First-principles data

At the r²SCAN+rVV10 level, an N atom (in C6H18N3Ti; bonded to 2 C and Ti; one of 3 alike) of the adsorbed product of the step Si-H* + Ti(NMe2)4 → Si-Ti(NMe2)3* + HNMe2 on H:Si0.5Ge0.5(100)-(2×1) with both atoms of every dimer singly H-terminated (at a coverage of 0.82/nm²) (remark: one random arrangement of the alloy; the product may have lower forms) shows a N-C bond length (min) of 1.44 Å, a longest N–C bond of 1.45 Å, an internuclear distance of the nitrogen-titanium bond of 1.88 Å and a height above the topmost non-hydrogen atom of the adsorbate-free surface of 3.7 Å.

According to r²SCAN+rVV10, an N atom (bonded to 2 C and Ta) of intact adsorbed Ta(NtBu)(NEt2)3 on bare, unpassivated NiSi(010) (space group No. 62, Pnma setting, b shortest) (at a coverage of 0.44/nm²) (remark: the thin slab distorts; the surface is metastable, as it has a lower form) has a N-C bond length (min) of 1.46 Å, a longest N–C bond of 1.47 Å, an internuclear distance of the nitrogen-tantalum bond of 1.96 Å and a height above the topmost non-hydrogen atom of the adsorbate-free surface of 3.6 Å.